Calculated properties

* (100) face of bare copper, ordered monolayer of the carboxylic acid C13H26O2 (R-COOH → RCOO* + ½ H2, R = dodecyl): BEEF-vdW on rev-vdW-DF2 geometries (remark: not checked against measurements; a small difference, which magnifies errors) ΔE per added molecule (3.94 → 4.51 molecules/nm², ΔE < 0 favorable) -3.0 eV, ΔE per added molecule (4.51 → 5.26 molecules/nm², ΔE < 0 favorable) 0.2 eV
* a-SiO<sub>2</sub> slab with 4.1 surface OH per nm², inhibitor layer of CF3C2H4SH (bound by CF3C2H4SH + OH* → C3H4SF3* + H2O), 1.45 nm² supercell: r2SCAN+rVV10 (remark: this method missed its lab check on layers' densities and losses; one patch of a glass that a learned potential made; the full layer is unfavourable at 200 °C and 100 Pa; the slab has a lower form; this layer may not form) reaction energy per newly adsorbed molecule as the surface density rises from 2.8 to 3.4 molecules/nm² 0.69 eV, reaction energy per newly adsorbed molecule as the surface density rises from 3.4 to 4.1 molecules/nm² 1.06 eV
* bare (0001) surface of α-Al<sub>2</sub>O<sub>3</sub>, ordered monolayer of the carboxylic acid C11H5F17O2 (R-COOH → RCOO* + H*, R = 1H,1H,2H,2H-perfluorodecyl, H* on a surface anion): optB88-vdW on rev-vdW-DF2 geometries (remark: not checked against measurements; a small difference, which magnifies errors; at one density or more, a surface atom has sunk, which raises the work function, and another form may be as low) ΔE per added molecule (2.04 → 2.56 molecules/nm², ΔE < 0 favorable) -3.0 eV
* bare tungsten(110), inhibitor layer of pyridine (bound by pyridine → C5H4N* + ½ H2), 1.48 nm² supercell: rev-vdW-DF2//r2SCAN+rVV10 (remark: r2SCAN+rVV10 missed its lab check on layers' densities and losses) reaction energy per newly adsorbed molecule as the surface density rises from 4 to 4.7 molecules/nm² -0.77 eV, reaction energy per newly adsorbed molecule as the surface density rises from 4.7 to 5.4 molecules/nm² 0.26 eV
* amorphous HfO2 with 6.7 OH per nm², inhibitor layer of 1,3-dimethylimidazol-2-ylidene (bound by IMe + H* → C5H9N2*), 1.19 nm² cell: rev-vdW-DF2//r2SCAN+rVV10 (remark: r2SCAN+rVV10 missed its lab check on layers' densities and losses; one more molecule would fit; one patch of a glass that a learned potential made) reaction energy per newly adsorbed molecule as the surface density rises from 0 to 0.8 molecules/nm² -1.80 eV, reaction energy per newly adsorbed molecule as the surface density rises from 0.8 to 1.7 molecules/nm² -1.05 eV
* (0001) face of beta-Si<sub>3</sub>N<sub>4</sub> covered with 6.0 OH and 6.0 NH per nm², ordered monolayer of the silanetriol C11H26O4Si (O-H* + R-Si(OH)3 → O-Si(OH)2R* + H2O, R = 11-hydroxyundecyl): optB88-vdW on rev-vdW-DF2 geometries (remark: not checked against measurements; the silanes aren't cross-linked; a small difference, which magnifies errors) ΔE per added molecule (2.00 → 4.00 molecules/nm², ΔE < 0 favorable) -1.2 eV
* (110) face of bare molybdenum, ordered monolayer of the phosphonic acid C2H7O3P (R-PO(OH)2 → RPO3H* + ½ H2, R = ethyl): BEEF-vdW on rev-vdW-DF2 geometries (remark: not checked against measurements; a small difference, which magnifies errors) ΔE per added molecule (3.58 → 4.09 molecules/nm², ΔE < 0 favorable) -2.3 eV, ΔE per added molecule (4.09 → 4.77 molecules/nm², ΔE < 0 favorable) -2.8 eV
* bare rutile TiO2(110), ordered monolayer of the thiol C18H38S (R-SH → RS* + H*, R = octadecyl, H* on a surface anion): optB88-vdW on rev-vdW-DF2 geometries (remark: not checked against measurements; sensitive to the slab's thickness; a small difference, which magnifies errors; at one density or more, protons moved, so the layer isn't quite the equation's product) ΔE per added molecule (2.61 → 3.49 molecules/nm², ΔE < 0 favorable) -3.1 eV